α-PtO2 in P-3m1, sheet, 1 layer by r2SCAN → electron affinity 5.30 eV
HfTiSi2 in R-3m, rhombohedral, vanadium atom occupying a Ti lattice site, 1 in every 8 substituted by PET-MAD-S 1.6 (machine-learned potential) (remark: doubtful: it relaxed to a cell whose proportions differ from the given one's by over 8%) → substitution energy 0.92 eV
NbMoS4 in P-6m2, neutral S vacancy (next to 3 Mo), 24-atom cell by r2SCAN+rVV10 → density of states within about 0.4 eV of the Fermi level 0.426 states/eV per atom
ScAg2, (100) surface slab, film thickness ~7 Å by PBE → density of states within about 0.2 eV of the Fermi level 0.809 states/eV per atom
(100)-oriented MnP-type PdSi surface, 8.3 Å thin film by revPBE (remark: doubtful: it includes the strain energy of another functional's geometry) → surface energy 1.32 J/m2
(001)-oriented MgGeO3 surface in C2/m, monoclinic, 5.9 Å thin film by MACE-MPA-0 (machine-learned potential) → surface energy 0.97 J/m2
CuAu-ordered CuInSe2, Sn atom occupying an In lattice site, 1 in every 8 substituted by PBE → substitution energy 0.91 eV
Hf3TiS8 in P2/m, monoclinic, two-dimensional crystal, 1 ML by rev-vdW-DF2 → ionization energy 6.35 eV
(100)-oriented Te8Se surface in C2, monoclinic, 14.8 Å thin film by r2SCAN → ionization energy 4.82 eV
WSiC2 in R3m, (11-20) surface, 4.7 Å film by PBE → mean distance to the nearest neighbour 1.876 Å, distance between the film's outermost nuclei 3.278 Å, shortest distance between two atoms 1.809 Å
Bi2ScSbS3Te3 in Cm, monoclinic by PBE+D3(BJ) → volume 27.9 Å³/atom
Ge3SnSi2N8 in Pm, monoclinic by r2SCAN → hole mass (harmonic mean over directions) 1.531 m_e
Al3GaP4 in Cm, neutral Al vacancy (site 1 of 3), 32-atom cell by PBE+D3 (remark: doubtful: the moment doesn't fit the electron count, so bands are partly filled on this k-mesh) → net spin moment of the cell 1.148 μB, largest spin moment on one atom 0.419 μB
Hf3Se5S in P31m, trigonal by PBE+D3(BJ) → density 7.427 g/cm³, mean distance to the nearest neighbour 2.610 Å, lattice constant a 6.405 Å, lattice constant c 6.056 Å, mean distance from Se to its 3 nearest neighbours 2.670 Å, mean distance from S to its 3 nearest neighbours 2.539 Å
(10-10)-oriented hexagonal ZnTe surface in P63mc, hexagonal, 3.7 Å thin film by PBE+D3(BJ) → electron affinity 2.59 eV; vs lab value: ZnTe (F-43m): electron affinity 3.5 eV (approximate value)
WMoTe4 in Pm, neutral Te-on-Mo antisite (site 2 of 2), 24-atom cell by rVV10 → mean outward shift of the defect site's first shell of neighbours 0.206 Å, largest shift of a host atom 0.743 Å